Computed values

At the GFN1-xTB (tight binding) level, an antimony dopant on a sulfur site (Sb<sub>S</sub>) (site 3 of 3) in trigonal MoS<sub>3</sub>SeTi (P3m1) (on 1 of 12 sublattice sites) (remark: doubtful: it relaxed to a cell whose proportions differ from the given one's by over 8%) shows a N(E) within ~0.4 eV of E<sub>F</sub> of 0.440 states/eV per atom.

At the RPBE level, A15 AuZr<sub>3</sub> shows a N(E) within ~0.4 eV of E<sub>F</sub> of 0.972 states/eV per atom.